Q: What does r2SCAN+rVV10 give for the (011) surface of monoclinic LaReO4F2 (P2_1/c)?
A: The surface energy σ is 0.60 J m⁻².

Q: What does DFT (r2SCAN) give for the (01-18) surface of rhombohedral Ti3W10C13 (R-3m)?
A: The surface energy σ is 3.52 J m⁻².